crystal; symmetry; system; method; result
WMoS4; -; point defect W(Mo)^× in a sheet, supercell of 36 atoms; DFT (PBE); "thickness between the outermost atoms 3.140 angstrom; average displacement of first-nearest-neighbor atoms away from the defect site 0.000 angstrom; largest displacement magnitude among host-lattice atoms 0.006 angstrom"
In2SeS; Cm, No. 8; atomically thin sheet, 3-layer; DFT-LDA; electron affinity (EA) 4.3 eV
Sc2BC2; I4/mmm, No. 139; (110) face, film 9.4 angstroms in thickness; DFT (PBE); work function Φ 3.3 eV
MoOs; P-6m2, No. 187; (11-20) face, film 6.9 angstroms in thickness; DFT (PBEsol); work function Φ 4.4 eV